Simulation summary

Q: What does HISS give for H-decorated O vacancy near the interface of amorphous ZrO2 on amorphous Al2O3 (0.1 Å into the a-Al2O3 from interface 1) (remark: one site in one model; the passivant doesn't stay bonded at the defect; the defect moves or rebonds away from this site; includes a wider rearrangement of the stack; the same calculation in HSE06 missed its lab check)?
A: The (+3/+1) charge transition level above the VBM of amorphous ZrO2 is 4.26 eV.